Computed values

formula, symmetry, case, method, formation energy in the +1 charge state with the Fermi level at the valence band maximum [eV], formation energy in the 0 charge state with the Fermi level at the valence band maximum [eV], formation energy in the -1 charge state with the Fermi level at the valence band maximum [eV]
yavapaiite-type BaGe(PO4)2, C2/m, "interstitial H, in the growth that favours it most", r2SCAN with HSE06 band edges, -2.00, 3.03, 7.15